Formula; Symmetry; Case; Functional; Remark; Conduction band minimum below the vacuum level [eV]; measured
monoclinic ZrO2; P21/c; (001) surface, 5.3 Å film; HSE06@PBE; -; 2.46; ZrO2 (phase not stated): electron affinity 2.5 eV
SiS2; -; sheet; r2SCAN; -; 3.03; -
Mg3STe2(11-20); P-3m1; 6.0 Å slab; PBEsol; -; 4.47; -
ordered Hg0.5Zn0.5S(11-20); R3m; 4.0 Å slab; PBEsol; -; 4.01; -
zincblende Si0.5Ge0.5(110); F-43m; hydrogen-terminated film, 5.9 Å thick; HSE06@PBE; -; 2.88; -
Ga2TeSe; R3m; sheet, 2 layers; r2SCAN; doubtful; 3.72; -
BaSeS; Cc; (010) surface, 4.8 Å film; PBE+D3; -; 3.55; -
ordered Sn0.5Ge0.5O2(010); Cmmm; 6.6 Å slab; PW91; -; 6.28; -
Pb2SO; -; two-dimensional crystal; WC; -; 2.86; -
chalcopyrite ZnSiAs2; I-42d; (110) surface, 4.0 Å film; PBE; -; 4.20; -
Rb3BrI2(110); P4/mmm; 6.0 Å slab; vdW-DF-C09; -; 1.08; -
PtMnSe2S2; -; two-dimensional crystal; LDA; -; 5.62; -
rocksalt sodium fluoride(001); Fm-3m; 7.0 Å slab; PBE; -; 1.21; -
alpha-cristobalite GeO2; P41212; (001) surface, 5.5 Å film; PBE; -; 5.99; -
ZnSiN2; R3m; (11-20) surface, 4.6 Å film; PBEsol; -; 4.56; -
TaIrTe4; -; sheet; r2SCAN; -; 4.50; -
chalcopyrite AISe(110); -; 13.1 Å slab; PBE; -; 4.79; -
HfTiO4; C2/m; (100) surface, 12.2 Å film; PBE+U; -; 2.96; -
SbGaSe2Te; R3m; two-dimensional crystal, 1 monolayer; optB88-vdW; doubtful; 4.56; -
hexagonal gallium monotelluride; -; two-dimensional crystal, 1 monolayer; r2SCAN+D3(BJ); -; 3.67; -
1T-SnSe2; P-3m1; sheet, 1 layer; HSE06; -; 5.08; SnSe2 (P-3m1): electron affinity 5.18 eV (n-type)
WS2; -; sheet; PBEsol; -; 3.80; -
TiVO4; Cmmm; (100) surface, 12.8 Å film; r2SCAN+D3(BJ)-ATM; -; 5.88; -
titanium(IV) oxide(001); Pnma; 4.5 Å slab; r2SCAN; -; 4.07; TiO2 (phase not stated): electron affinity 4 eV
cadmium dichloride; -; two-dimensional crystal; LAK; -; 3.59; -
ordered Mg0.5Zn0.5Cl2; C2/m; two-dimensional crystal, 1 monolayer; PBE+D3(BJ); -; 3.31; -
GaAlSbBi; -; thin film exposing the (11-20) face, ~9 Å thick, indexed on the ordered crystal's axes, outermost Bi replaced by As; PBE; -; 4.02; -
SnO; Pmn21; sheet, 1 layer; rVV10; -; 3.04; SnO (P4/nmm): electron affinity 3.8 eV (printed film about 4 nm thick, UPS)
AlGa2As3(100); Imm2; 4.0 Å slab; r2SCAN; -; 3.59; -
Bi2Se2Te; -; two-dimensional crystal; optB86b-vdW; -; 5.04; -
zinc-blende GaP; F-43m; (110) surface, 5.8 Å film; HSE06; -; 4.72; electron affinity 3.45 eV (single crystal, (110) face, cleaved surface, approximate preliminary value, photoemission)
cubic boron nitride(110); -; 5.1 Å slab; LDA; -; 4.38; BN (cubic, F-43m): electron affinity -0.3 eV